Computed values

PBEsol run on rhombohedral ordered Cd0.25Zn0.75S0.5Se0.5 (#160), ε_biax = +2.4% in the (11-20) plane, all other strains zero (remark: doubtful) finished: orientationally averaged electronic relative permittivity εr,∞ = 7.007, direction-averaged n(0) = 2.647